formula  space group  system  functional  near-Fermi-level density of states (DOS, window half-width ≈ 0.4 eV) [states/eV per atom]
SrMgPt2Zn  I-4m2  La substituting for Sr, 1 in 5  DFT-r2SCAN  0.367